Computed values

Task: estimate the DFT-r2SCAN result for chalcopyrite zinc silicon nitride (ε_biax = -1% in the (110) plane).
Answer: strain normal to the (110) plane 0.635 %

Task: estimate the optB86b-vdW result for trigonal InGa7Se6S2 [#156] (at 2 GPa).
Answer: theoretical band gap 0.83 eV